Simulation summary

compound & space group & functional & calculated band gap [eV] \\
\hline
Ag$_{2}$BeS$_{4}$Sn & I$\bar{4}$2m & hybrid DFT (HSE06) & 1.45 \\